La2CN3Cl (Cmmm), point defect Te_Cl, 1 in 4 | DFT-r2SCAN | unit cell dimension a: 9.641 Å | lattice parameter b: 13.58 Å | unit-cell parameter c: 3.977 Å | average nearest-neighbor distance at the 22-coordinate dopant site: 3.645 Å | per-atom volume change ΔV/V_0: 1.857 %
Hf5Ta2C7 (C2/m) | DFT-r2SCAN | unit cell dimension a: 5.611 Å | lattice parameter b: 3.240 Å | unit-cell parameter c: 18.65 Å
Nb12CS15 (Pm) | DFT-r2SCAN | unit cell dimension a: 9.561 Å | lattice parameter b: 6.746 Å | unit-cell parameter c: 9.684 Å
Cr2GaN (P63/mmc), Al substituting for Cr, 1 in 16 | DFT-PBEsol (remark: doubtful) | unit cell dimension a: 2.875 Å | unit-cell parameter c: 12.25 Å | average nearest-neighbor distance at the 3-coordinate dopant site: 1.973 Å | per-atom volume change ΔV/V_0: 1.652 %
La6BiSb3Te2 (P-1) | DFT-r2SCAN | unit cell dimension a: 4.636 Å | lattice parameter b: 9.275 Å | unit-cell parameter c: 10.37 Å
ZrTi3C2S2 (P3m1) | DFT-r2SCAN | unit cell dimension a: 3.264 Å | unit-cell parameter c: 11.47 Å
LiBa2RuO6 (Fm-3m), Sr substituting for Ba, 1 in 8 | DFT-r2SCAN | unit cell dimension a: 8.030 Å | average nearest-neighbor distance at the 12-coordinate dopant site: 2.805 Å | per-atom volume change ΔV/V_0: -1.153 %
Sc3SiSe2 (C2/c) | DFT-r2SCAN | unit cell dimension a: 6.745 Å | lattice parameter b: 11.59 Å | unit-cell parameter c: 6.686 Å